DFT results

Compound & System & Method & Remark & Result \\
\hline
perovskite BaTiO3 & (001) film clamped to the lattice of LaNiO3, space group P4mm & LDA & not checked against measurements & strain energy relative to the unstrained cell 250.5 meV per formula unit; ⟨σ$_{∥}$⟩ (tension positive) -13.1 GPa; applied in-plane strain ε$_{∥}$ (biaxial, tensile > 0) -4.79 % \\
perovskite modification of KNbO$_{3}$ & (111)-oriented film under -2% biaxial strain, space group R3m & GGA-PBEsol & not checked against measurements & strain energy relative to the unstrained cell 44.4 meV per formula unit; ⟨σ$_{∥}$⟩ (tension positive) -6.0 GPa \\